Simulation summary

crystal; symmetry; case; theory; remark; ionization energy [eV]
Cd5S2Te3; Imm2; (100) surface, 8.8 Å film; HSE06; -; 6.08
In4ScN5; -; (100) surface slab, roughly 7 Å in thickness, a {310} face of the cubic parent, outermost indium substituted with aluminum; r2SCAN; -; 4.99
AlGaSrSe4 (101); P4/nbm; 4.8 Å thick layer; PBEsol; -; 5.56
Sn2PbS2Se (100); Cmc2_1; 11.3 Å thick layer; HISS; -; 4.85
CaTl2Br4; C2/m; (100) surface, 6.1 Å film; r²SCAN+SOC; -; 6.52
VTe2H; R3m; 2D form, layer count 3; LDA; -; 5.11
ZrS2Br2; C2/m; 2D form, layer count 2; r²SCAN+D3(BJ)-ATM; -; 6.37
BaSiSe3; C2/m; (001) surface, 16.0 Å film; rev-vdW-DF2; -; 5.14
In4PAs3; Cm; (010) surface, 8.5 Å film; HSE06; -; 5.39
Fe2Nd2O3Se2 (100); I4/mmm; 3.9 Å thick layer; r2SCAN; -; 4.63
SbS2; -; Bi substituting for S (next to 1 Sb) in a sheet, 1 in 20; LDA; doubtful: the cells may differ in a second way, such as a distortion that only some of them made, so their differences needn't come from the stated change; 4.89
PtK2Sb2 (100); Cmcm; 6.9 Å thick layer; LDA; -; 2.44
CsH2N (010); P2_1/m; 10.4 Å thick layer; r2SCAN; -; 3.02
Cs2AgCuO4; Amm2; (010) surface, 13.0 Å film; HISS; -; 5.44
Ag2GeS2Se; Cmc21; (110) surface, 12.0 Å film; r2SCAN; -; 5.89
Pb3SSe2 (010); C2/c; 12.8 Å thick layer; HSE06; -; 4.92
CuSO4; P21/m; sheet, 1 layer; optB86b-vdW+SOC; not the ground state; 7.28
Cu2CaS2 (11-20); P-3m1; 7.7 Å thick layer; PBEsol; -; 3.98
InAlPAs; Pmm2; (010) surface, 10.2 Å film; HSE06; -; 5.54
Al5PSb4 (11-20); R3m; 8.5 Å thick layer; r2SCAN; -; 5.24
MoSTe; -; 2D form; HISS; -; 5.68
PtCs4O4 (010); C2/m; 6.6 Å thick layer; LDA; -; 1.50
perovskite zinc metagermanate (100); Pnma; 10.1 Å thick layer; HSE12s; -; 7.93
In2TeS; Pmn21; (110) surface, 15.6 Å film; AM05; -; 4.90
CaBi2S4; -; neutral S vacancy (6-fold site) in a sheet, 28-atom cell; r²SCAN+D3(BJ)-ATM; doubtful; 5.32
BiAs3Se6 (100); P2_1/m; 21.9 Å thick layer; LDA; -; 5.40
SnGe3; C2; (100) surface, 10.4 Å film, hydrogen-capped; HSE06; -; 4.67
lithium oxide (101); P4_2/mnm; 10.0 Å thick layer; PBEsol; -; 4.04
GaInP2 (11-20); R-3m; 9.9 Å thick layer; r²SCAN+rVV10; -; 4.96
Hg2CdSeTe2 (100); Imm2; 6.8 Å thick layer; HSE06; -; 5.49
Ca2PbBr6; -; neutral Ca vacancy in a sheet, 27-atom cell; r2SCAN; -; 7.29
PbClBr (010); Pnma; 9.1 Å thick layer; r2SCAN; -; 7.17